First-principles data

| Crystal | Case | Theory | Remark | Result |
|---|---|---|---|---|
| bare Ru(0001) | reaction Ru(chd)(CO)3 → Ru(chd)(CO)2* + CO* (Ru(chd)(CO)3 = tricarbonyl(1,3-cyclohexadiene)ruthenium) at a full inhibitor layer of (dimethylamino)trimethylsilane (bound by SiMe3(NMe2) → SiC5H14N* + ½ H2; 1.9 per nm²), 1.57 nm² cell | rev-vdW-DF2//r2SCAN+rVV10 | not checked against measurements; the inhibitors move aside, over an unknown barrier | reaction energy (from the separated reactants to the adsorbed products) -2.54 eV |
| the reaction MoCp2Cl2* + O* → MoCpCl2* + cyclo[CH(O)CHCHCHCH]* on Mo(110) | - | rev-vdW-DF2 | this method puts whole depositions too far uphill | reaction energy (each species adsorbed separately) -1.27 eV |
| a-SiO2 with an OH site density of 4.1 sites/nm² | reaction O-H* + APTES → O-Si(OEt)2(C3H8N)* + EtOH (APTES = (3-aminopropyl)triethoxysilane), 1.45 nm² periodic slab model | HSE06-D3(BJ)//r2SCAN+rVV10 | not checked against measurements; one patch of a glass that a learned potential made; the slab has a lower form | reaction energy (from the separated reactants to the adsorbed products) -1.37 eV; reaction energy (from the separated reactants to the separated products) -1.09 eV; reaction energy (from the separated reactants to the separated products, with the surface annealed) -1.27 eV; desorption energy of the gaseous product 0.28 eV |
| reaction Ir(MeCp)(cod)* → Ir(cyclo[C(CH2)CHCHCHCH])(cod)* + H* on Ir(111) | cod: 1,5-cyclooctadiene | RPBE//rev-vdW-DF2 | this method puts whole depositions too far uphill | reaction energy (each species adsorbed separately) -1.47 eV |